- InCl3 on clean anatase TiO2(101), molecular adsorption, coverage 0.86 nm⁻²: ωB97M-V//r2SCAN+rVV10 (remark: not checked against measurements; counts from the monomer, though the vapour can be largely dimers) adsorbate binding energy E_b (more negative = stronger binding) -2.26 eV
- MoOCl4/Si(100)-(2×1) with OH and H on opposite ends of each dimer and every OH on the same side of the row, molecular adsorption, coverage 0.85 nm⁻²: r2SCAN+rVV10 (remark: not checked against measurements; the gap nearly closes, so it's sensitive to the cell and method; at best metastable, as a reacted form is lower in r2SCAN+rVV10) adsorbate binding energy E_b (more negative = stronger binding) -1.33 eV
- atomic O adsorbed on β-Si3N4(0001) with 6.0 Si-H and 6.0 NH per nm², coverage 0.67 per nm²: ωB97M-V//r2SCAN+rVV10 (remark: not checked against measurements; at best metastable, as a reacted form is lower in r2SCAN+rVV10; a bond of the surface opens) adsorbate binding energy E_b (more negative = stronger binding) -2.56 eV, E_ads (vs. ½ O2) 0.11 eV
- CH4 adsorbed on Mo/Si-terminated tetragonal MoSi2(110): r2SCAN+rVV10//rev-vdW-DF2 (remark: the same calculation in rev-vdW-DF2 missed its lab check) adsorption energy ΔE_ads (exothermic negative) -0.28 eV
- cyclo-[CH(SiH3)CHCHCHCH] on Si-terminated CoSi2(111): r2SCAN+rVV10//rev-vdW-DF2 (remark: the same calculation in rev-vdW-DF2 missed its lab check) adsorption energy ΔE_ads (exothermic negative) -0.96 eV, E_form (ref. SiH4(g), CH4(g), H2(g)) 5.81 eV
- Ta(NtBu)(NEtMe)3 adsorbed on α-cristobalite SiO2(101) with 4.9 single silanols per nm², molecular adsorption, coverage 0.61 nm⁻²: RPBE-D3//r2SCAN+rVV10 (remark: the same calculation in r2SCAN+rVV10 missed its lab check) adsorbate binding energy E_b (more negative = stronger binding) -1.14 eV
- adsorption system of CF on hydroxylated Al2O3(0001) (α phase), 15.3 bridging OH nm^-2, molecular adsorption, coverage 0.73 nm⁻²: HSE06-D3//r2SCAN+rVV10 (remark: not checked against measurements) adsorbate binding energy E_b (more negative = stronger binding) -1.03 eV
- hexafluorobutadiene adsorbed on Ge(100)-(2×1), with one H on each dimer atom, molecular adsorption, coverage 0.78 nm⁻²: RPBE-D3//r2SCAN+rVV10 (remark: not checked against measurements; at best metastable, as a reacted form is lower in r2SCAN+rVV10) adsorbate binding energy E_b (more negative = stronger binding) -0.21 eV